Computed values

formula & symmetry & method & magnetic moment [μB per atom] \\
\hline
Pd2CrSe2 & Ibam, orthorhombic & r2SCAN & 0.00 \\
Tl2NpO2Cl4 & C2/m, monoclinic & r2SCAN+U & 0.11 \\
Ag2HgF6 & P-1, triclinic & r2SCAN+rVV10 & 0.00 \\
V2NiPt3 & Pmm2, orthorhombic & r2SCAN & 0.00 \\
KNa2PuCl6 & R3, rhombohedral & r2SCAN+U & 0.50 \\
Y3NiAl3 & C2/m & r2SCAN & 0.00 \\
Ba2ScGeO6 & Fm-3m, cubic & r2SCAN & 0.10 \\
Zr9Co2P4 & P4/mbm, tetragonal & r2SCAN & 0.00 \\
Sr2NpO5 & C2/c & r2SCAN+U & 0.00 \\
Sr2CoGe2 & C2/m, monoclinic & r2SCAN & 0.00 \\
Bi2NiO6 & P42/mnm, tetragonal & r2SCAN+U & 0.00 \\
Rb2ZnU3S8 & R3m & r2SCAN+rVV10 & 0.43 \\
Na2SrNpO4 & P2/m, monoclinic & r2SCAN & 0.38 \\
K2UNp2Se6 & C2/m, monoclinic & r2SCAN+rVV10 & 0.00 \\
Ta2CrFe & Cmcm, orthorhombic & r2SCAN & 0.30 \\
C32H20Cl4Cu2N2O8 & C2/m, monoclinic & r2SCAN+rVV10 & 0.00 \\